DFT results

Formula & Space group & System & Functional & Remark & Result \\
\hline
Ge₂Si & P-62m & - & SevenNet-0 (machine-learned potential) & - & ΔHf 0.3 eV/atom \\
BiInTlH & P3m1 & - & rev-vdW-DF2 & without LO-TO splitting & ω_max(Γ) 1299 cm^-1 \\
Co₂Y₂Mg₃ & Cmmm & - & r2SCAN+rVV10 & doubtful: it includes the strain energy of another functional's geometry & ΔHf 0.0 eV/atom \\
CoMn & P4/mmm & - & SevenNet-0 (machine-learned potential) & not the ground state & ΔHf 0.0 eV/atom \\
V₃Hf₂N₅ & P-6m2 & - & DFT-LDA & doubtful: it includes the strain energy of another functional's geometry & ΔHf -1.5 eV/atom \\
RbYIn2Br6 & R3 & - & HSE & - & theoretical Eg^dir 4.241 eV \\
Bi₃Ga₃Au₄ & P3m1 & - & HSE & - & ΔHf -0.1 eV/atom \\
Al₄Au₂PtPdCa₂ & Amm2 & - & r²SCAN & - & ΔHf -0.8 eV/atom \\
MoSc₆O₁₂ & R-3 & - & r²SCAN & - & GH 79.92 GPa; Young's modulus (Voigt–Reuss–Hill average) 208.7 GPa; c11 271.2 GPa; c12 139.5 GPa; c13 117.4 GPa \\
PbCa₂Ba & Cmcm & - & HSE & - & lowest zone-center optical phonon frequency (negative if imaginary) 46.74 cm^-1 \\
U₂RbKO₆ & Fm-3m & under uniaxial strain of +1% in the [111] direction & GGA-PBEsol & - & length of lattice vector a 8.603 Å; ρ 7.267 g cm⁻³; average nearest-neighbour interatomic distance 2.326 Å; shortest bond length from Rb to its first coordination sphere 3.028 Å; longest Rb–X distance (X = first-shell neighbor) 3.055 Å; average strain perpendicular to the loading direction -0.336 % \\
ZnCu₂CrN & P4/mmm & -1.5% isotropic strain within the (001) plane & r²SCAN & - & N(E) within ~0.2 eV of EF 0.320 states/eV per atom; spin polarisation near the Fermi level 2.17 %; highest spin magnetic moment among all atomic sites 2.767 μ_B \\